First-principles data

otherwise pristine 2×1-reconstructed silicon (001) surface, band of the bend of GeH bonded to three Si (4 modes per cell) at the reacting site before the step H* + H* → H2(g) (at neighbouring atoms of two dimers in one row (Ge-H and Ge-H)), simulation cell of 2.4 nm² | DFT-PBEsol | harmonic wavenumber (intensity-weighted mean): 538 cm-1
alpha-quartz SiO2, interstitial H atom next to an interstitial F atom, charge 0, C1 symmetry, local vibrational mode: the 3rd highest of 3, mostly of atoms other than the defect's H and F, in a phonon gap | RPBE at r²SCAN's lattice (remark: its lab check passed, but had no case like this) | harmonic wavenumber (72-site cell, one k-point): 868 cm-1